Computed values

HoNi3B2 [P6/mmm] by DFT-PBEsol (remark: not the ground state) -> calculated E_gap 0.0 eV
SrB2PtO6 [R-3], -3.6% biaxial strain in the (0001) plane by DFT (r2SCAN) -> harmonic mean of the directional hole effective masses 2.416 m_0, mean in-plane stress (negative in compression) -8.359 GPa
Ta3Ti3WIr5 [Cmm2], at 5 GPa by PET-OMat-S (machine-learned potential) -> V/N 15 A^3/atom
C6H8N2O2 [P21/c], +2.4% biaxial strain in the (001) plane by HSE06+D3(BJ) -> calculated E_gap 3.3 eV
Al2HfMnO6 [R3] by PBEsol+DMFT (remark: not the ground state) -> calculated E_gap 4.9 eV
AlCl6Y [C2] by HSE06+D3 -> calculated smallest direct gap 6.051 eV
S2Si [I4/mcm], on the lattice of SiSe2 by HSE06+D3 -> calculated smallest direct gap 4.408 eV, harmonic mean of the directional hole effective masses 2.207 m_0
ordered Mg3Si0.5Ge1.5 [Amm2] by DFT (r2SCAN) -> V/N 19 A^3/atom
PtCo3Al4 [Im-3m] by hybrid DFT (HSE06) (remark: doubtful; without LO-TO splitting) -> highest-frequency Γ mode without LO–TO splitting 370 cm-1
CaCrF6 [R-3] by DFT (r2SCAN) -> modulus of rigidity (Hill average) 15.91 GPa, E_VRH 32.80 GPa, elastic stiffness constant C11 28.54 GPa, elastic stiffness constant C12 -10.56 GPa, elastic stiffness constant C13 11.94 GPa, elastic stiffness constant C33 47.56 GPa
Ge4Ni3 [R-3m] by DFT (r2SCAN) -> a 3.748 Å, lattice constant c 24.73 Å, mass density 7.727 g cm⁻³, average nearest-neighbor distance ⟨dNN⟩ 2.393 Å
NaCl-type GaTe by OFR2 -> electronic DOS in a window of about ±0.2 eV centered on the Fermi energy 0.391 states/eV per atom, average vF 11.49 10⁵ m/s
C20F14N4 [P-1], at 3 GPa by rVV10 (remark: doubtful) -> CBM effective mass 3.26 m_0
Fe2Rh5Si [Pbam] by MACE-MPA-0 (machine-learned potential) (remark: without LO-TO splitting) -> highest-frequency Γ mode without LO–TO splitting 341 cm-1
BaGeIrO6 [P312], -1% biaxial strain in the (0001) plane by DFT-PBEsol (remark: doubtful) -> elastic strain energy 2.343 meV atom⁻¹, mean in-plane stress (negative in compression) -2.530 GPa
ordered K0.5Na0.5NbS3 [Cm] by DFT-PBEsol -> E_f -1.0 eV per atom
Mg2CdZn2Se5 [I-4m2], +1.2% uniaxial strain along [100] by PET-MAD-S 1.6 (machine-learned potential) -> V/N 25 A^3/atom
Fe2PdTi3 [P4/mmm] by MACE-MPA-0 (machine-learned potential) -> B0 146 GPa
CuSbSeTe [R-3m] by mTASK -> calculated E_gap 0.9 eV
PbSn3 [I-42d] by HSE12+SOC -> calculated E_gap 0.0 eV
ScTiRuIn [P4mm] by DFT (r2SCAN) -> V/N 18 A^3/atom
Cu4PtRh3 [P2/m], on the lattice of Co3PtCu4 by optPBE-vdW -> electronic DOS in a window of about ±0.2 eV centered on the Fermi energy 0.801 states/eV per atom
AlMg2Y [Fm-3m] by PET-OMAD-S (machine-learned potential) -> polycrystalline longitudinal sound velocity 4.616 km s⁻¹, polycrystalline transverse sound velocity 2.204 km s⁻¹, θD from elastic constants 264.7 K
ErPS4 [I41/amd] by DFT-PBEsol -> E_f -0.9 eV per atom